First-principles data

| Compound | Space group | System | observed | Functional | Result |
|---|---|---|---|---|---|
| Ca2Cu3Zn8Al6 | R-3m | - | - | r²SCAN | B_0 89 GPa |
| tetragonal MgGeAs2 | I-42d | temperature: 300 | - | HSE06 | c-axis κ_l at T = 300 K obtained by solving the BTE at the HSE06 level 17.15 W/mK |
| tetragonal CaLaAs2 | P4/mmm | - | - | r2SCAN+rVV10 | D_calc 4.86 g cm⁻³; E_compound − E_competing phases 180 meV per atom; cohesive energy 4.52 eV per atom; total density of states (TDOS) at E_F 0.99 per eV per atom |
| CuGa3P2S2 | Pm | carriers: electrons | - | HSE06 with spin-orbit coupling where it matters, at 300 K | electron density-of-states effective mass (HSE06) 0.22 m_0 |
| hexagonal MoPo2 | P63/mmc | - | - | r2SCAN+D4 | B_0 36 GPa |
| cubic Mg2PtGa | F-43m | (100)-oriented surface | - | r²SCAN | surface energy σ 0.71 J/m2 |
| tetragonal SrOsRhP2 | I-4m2 | - | - | r²SCAN | magnetic moment per atom 0.00 Bohr magnetons per atom |
| monoclinic Bi2Ti2O7 | Cc | (31-2)-oriented surface | - | r²SCAN | surface energy σ 0.79 J/m2 |
| rhombohedral WMo3O6 | R3 | temperature: 300 | - | Boltzmann equation in r2SCAN+U | r2SCAN+U BTE mode-averaged phonon linewidth normalized by frequency at 300 K 1.00 %; relative contribution of phonon coherences to the lattice thermal conductivity at 300 K (BTE, r2SCAN+U) 1.10 % |
| K3LiSi4 | P21/c | temperature: 300 | - | Boltzmann equation in r2SCAN | mean relative phonon linewidth at 300 K (BTE, r2SCAN) 9.60 % |
| rhombohedral ScInSe2 | R-3m | - | - | HSE06 | calculated min. direct gap 1.61 eV; calculated electronic band gap E_g with SOC included 0.51 eV; D_calc 5.15 g cm⁻³; E_compound − E_competing phases 42 meV per atom |
| triclinic K3Na2AlGe2S8 | P-1 | - | - | r²SCAN | D_calc 2.34 g cm⁻³; E_compound − E_competing phases 45 meV per atom; cohesive energy 3.61 eV per atom |
| tetragonal TiWO5 | P4/n | - | - | r2SCAN+U | total (electronic + ionic) dielectric constant 10.2 |
| Zr3Nb4In | P4/mmm | - | - | r2SCAN+rVV10 | cell volume per atom 20.1 Å^3/atom |
| cubic Ta2CrCo20B6 | Fm-3m | - | - | a learned potential, harmonic, on a structure that the potential relaxed and DFT didn't | lowest zone-center optical phonon frequency (MLIP, imaginary shown as negative) 108 cm⁻¹; ω_max(Γ) (MLIP, no LO-TO splitting) 581 cm⁻¹; lowest phonon frequency at cell-doubling wavevectors from a machine-learning potential (negative if imaginary) 87 cm⁻¹; wavenumber of the largest imaginary mode from a machine-learned force field (written as negative, 0 if absent) 0 cm⁻¹; highest phonon frequency from a machine-learned interatomic potential 584 cm⁻¹; average vibrational frequency calculated with a machine-learned force field 286 cm⁻¹ |
| NiAs-type NiTe | P63/mmc | - | bulk modulus 103 GPa | r²SCAN | B_0 53 GPa |